Simulation summary

- CaYS₂ in R3̄m, no. 166: GGA-PBEsol elastic stiffness constant C13 55.98 GPa, elastic stiffness constant C33 127.6 GPa, elastic stiffness constant C44 69.35 GPa, Drude ħω_p (rms average over x, y and z) 4.810 eV, in-plane Drude plasma frequency 5.149 eV, intraband plasma frequency ω_p (E ∥ c) 4.050 eV
- BaPdInGa in R3m: GGA-PBEsol elastic stiffness constant C13 34.09 GPa, elastic stiffness constant C33 64.77 GPa, elastic stiffness constant C44 19.70 GPa, Drude ħω_p (rms average over x, y and z) 4.332 eV, in-plane Drude plasma frequency 4.829 eV, intraband plasma frequency ω_p (E ∥ c) 3.107 eV
- W₂IrNi in P4/mmm, no. 123: GGA-PBEsol elastic stiffness constant C13 236.8 GPa, elastic stiffness constant C33 503.2 GPa, elastic stiffness constant C44 197.8 GPa, Drude ħω_p (rms average over x, y and z) 5.870 eV, in-plane Drude plasma frequency 6.390 eV, intraband plasma frequency ω_p (E ∥ c) 4.657 eV
- PtZnAg₂ in P6̄m2, no. 187: GGA-PBEsol elastic stiffness constant C13 102.8 GPa, elastic stiffness constant C33 241.9 GPa, elastic stiffness constant C44 35.70 GPa, Drude ħω_p (rms average over x, y and z) 7.040 eV, in-plane Drude plasma frequency 7.719 eV, intraband plasma frequency ω_p (E ∥ c) 5.433 eV
- MgSc₂O₄ in R3m, no. 160: GGA-PBEsol elastic stiffness constant C13 96.85 GPa, elastic stiffness constant C33 245.2 GPa, elastic stiffness constant C44 56.75 GPa, Hill-averaged Poisson ratio 0.310, longitudinal wave speed c_L in a polycrystal 8.277 km s⁻¹, aggregate shear-wave velocity V_S 4.346 km s⁻¹
- Sc₂InAl₂N₅ in R3m, no. 160: GGA-PBEsol elastic stiffness constant C13 95.61 GPa, elastic stiffness constant C33 476.9 GPa, elastic stiffness constant C44 129.7 GPa, Hill-averaged Poisson ratio 0.234, longitudinal wave speed c_L in a polycrystal 8.788 km s⁻¹, aggregate shear-wave velocity V_S 5.175 km s⁻¹
- HfNbCN in P4/mmm, no. 123: r²SCAN elastic stiffness constant C13 133.1 GPa, elastic stiffness constant C33 561.4 GPa, elastic stiffness constant C44 152.8 GPa, Hill-averaged Poisson ratio 0.239, longitudinal wave speed c_L in a polycrystal 7.101 km s⁻¹, aggregate shear-wave velocity V_S 4.159 km s⁻¹
- AgSnP in R3m, no. 160: GGA-PBEsol elastic stiffness constant C13 28.00 GPa, elastic stiffness constant C33 210.6 GPa, elastic stiffness constant C44 4.60 GPa, Hill-averaged Poisson ratio 0.345
- Sr₄CoAu in P4/mmm, no. 123: HSE elastic stiffness constant C13 7.92 GPa, elastic stiffness constant C33 45.31 GPa, elastic stiffness constant C44 1.63 GPa, maximum local spin moment 2.049 μ_B, Hill-averaged Poisson ratio 0.371
- Na₂ZnGeCl₆ in R3, no. 146: GGA-PBEsol elastic stiffness constant C13 9.88 GPa, elastic stiffness constant C33 16.23 GPa, elastic stiffness constant C44 5.70 GPa, Hill-averaged Poisson ratio 0.318, longitudinal wave speed c_L in a polycrystal 2.969 km s⁻¹, aggregate shear-wave velocity V_S 1.532 km s⁻¹
- Mg₂AuCu in P4/mmm, no. 123: GGA-PBEsol elastic stiffness constant C13 79.19 GPa, elastic stiffness constant C33 102.8 GPa, elastic stiffness constant C44 66.93 GPa, Drude ħω_p (rms average over x, y and z) 8.232 eV, in-plane Drude plasma frequency 8.253 eV, intraband plasma frequency ω_p (E ∥ c) 8.188 eV
- Na₂Mg₂SbBi in P4mm, no. 99: GGA-PBEsol elastic stiffness constant C13 14.75 GPa, elastic stiffness constant C33 50.23 GPa, elastic stiffness constant C44 11.90 GPa, Hill-averaged Poisson ratio 0.266, longitudinal wave speed c_L in a polycrystal 3.347 km s⁻¹, aggregate shear-wave velocity V_S 1.889 km s⁻¹
- Au₂SnSb in R3̄m, no. 166: HSE elastic stiffness constant C13 78.90 GPa, elastic stiffness constant C33 89.82 GPa, elastic stiffness constant C44 36.00 GPa, Hill-averaged Poisson ratio 0.409, longitudinal wave speed c_L in a polycrystal 3.024 km s⁻¹, aggregate shear-wave velocity V_S 1.184 km s⁻¹
- Ni₃PtAu₄ in R3̄m, no. 166: GGA-PBEsol elastic stiffness constant C13 147.7 GPa, elastic stiffness constant C33 313.9 GPa, elastic stiffness constant C44 58.79 GPa, frequency of the highest optical mode at Γ in the computed cell 227.5 1/cm, maximum local spin moment 0.373 μ_B, excess enthalpy over a mechanical mixture of R3̄m PtAu and R3̄m NiAu -3.174 meV/atom
- HgZn2S3 in R3m: GGA-PBEsol elastic stiffness constant C13 49.68 GPa, elastic stiffness constant C33 134.8 GPa, elastic stiffness constant C44 22.59 GPa, Hill-averaged Poisson ratio 0.339, longitudinal wave speed c_L in a polycrystal 4.316 km s⁻¹, aggregate shear-wave velocity V_S 2.128 km s⁻¹
- Cr2CSn in P63/mmc: GGA-PBEsol elastic stiffness constant C13 108.4 GPa, elastic stiffness constant C33 293.3 GPa, elastic stiffness constant C44 69.86 GPa, maximum local spin moment 0.872 μ_B, Hill-averaged Poisson ratio 0.323, longitudinal wave speed c_L in a polycrystal 5.744 km s⁻¹
- MgCdZn₃Se₅ in R3m, no. 160: GGA-PBEsol elastic stiffness constant C13 37.51 GPa, elastic stiffness constant C33 104.5 GPa, elastic stiffness constant C44 16.49 GPa, Hill-averaged Poisson ratio 0.338, longitudinal wave speed c_L in a polycrystal 4.131 km s⁻¹, aggregate shear-wave velocity V_S 2.044 km s⁻¹
- ZrGaAl₂ in I4/mmm, no. 139: DFT-LDA elastic stiffness constant C13 45.90 GPa, elastic stiffness constant C33 219.1 GPa, elastic stiffness constant C44 90.27 GPa, Hill-averaged Poisson ratio 0.196, longitudinal wave speed c_L in a polycrystal 6.582 km s⁻¹, aggregate shear-wave velocity V_S 4.049 km s⁻¹
- BeCd2ZnS4 in R3m: GGA-PBEsol elastic stiffness constant C13 49.10 GPa, elastic stiffness constant C33 145.9 GPa, elastic stiffness constant C44 20.20 GPa, Hill-averaged Poisson ratio 0.345, longitudinal wave speed c_L in a polycrystal 4.833 km s⁻¹, aggregate shear-wave velocity V_S 2.349 km s⁻¹
- Ca₄N₂HI in R3̄m, no. 166: GGA-PBEsol elastic stiffness constant C13 23.51 GPa, elastic stiffness constant C33 81.91 GPa, elastic stiffness constant C44 30.74 GPa, Hill-averaged Poisson ratio 0.217, longitudinal wave speed c_L in a polycrystal 5.506 km s⁻¹, aggregate shear-wave velocity V_S 3.308 km s⁻¹
- VNbO₅ in P4/nmm, no. 129: rVV10 elastic stiffness constant C13 43.97 GPa, elastic stiffness constant C33 52.61 GPa, elastic stiffness constant C44 29.06 GPa, Hill-averaged Poisson ratio 0.285
- In₆GaP₇ in R3m, no. 160: GGA-PBEsol elastic stiffness constant C13 38.85 GPa, elastic stiffness constant C33 131.0 GPa, elastic stiffness constant C44 29.79 GPa, Hill-averaged Poisson ratio 0.288, empirically predicted hardness H_V 5.106 GPa, longitudinal wave speed c_L in a polycrystal 4.915 km s⁻¹
- MgLaGe₂ in P4/mmm, no. 123: HSE elastic stiffness constant C13 41.96 GPa, elastic stiffness constant C33 132.8 GPa, elastic stiffness constant C44 39.75 GPa, Hill-averaged Poisson ratio 0.251, longitudinal wave speed c_L in a polycrystal 4.490 km s⁻¹, aggregate shear-wave velocity V_S 2.588 km s⁻¹
- Rh₄Fe in I4/m, no. 87: GGA-PBEsol (remark: not the ground state) elastic stiffness constant C13 195.2 GPa, elastic stiffness constant C33 369.4 GPa, elastic stiffness constant C44 180.9 GPa, maximum local spin moment 2.771 μ_B, Hill-averaged Poisson ratio 0.270, longitudinal wave speed c_L in a polycrystal 6.125 km s⁻¹